At the r²SCAN level, the P impurity in a Σ3 [1-10](112) symmetric tilt boundary of FCC Rh (interstitial solute, areal density 2.83 nm⁻²) shows a shortest P-Rh distance of 2.20 Å, a Bader charge of the P solute of 0.20 e and an expansion normal to the boundary, relative to the clean one of 0.30 Å.